Computed values

Within RPBE, Zn at the Σ3 (112)[1-10] symmetric tilt grain boundary in fcc Ir (1.38 solute atoms per nm²) (remark: the same calculation in r2SCAN missed its lab check) is found to have a min. E_seg, E(most stable segregation site) − E(most stable site in bulk Ir) of -0.14 eV.
Within RPBE, diffusion of W along the coincidence interface between Ir(111) and Ti-terminated TiN(111) (commensurate 16:13 interface supercell, rotated 13.9°, TiN strained 0.8%/0.8%) (remark: the same calculation in r2SCAN missed its lab check; an idealized interface; metastable, as the host can rebuild around the defect) is found to have a segregation energy from the energetically most favorable site in bulk iridium (negative if exothermic) of 0.21 eV.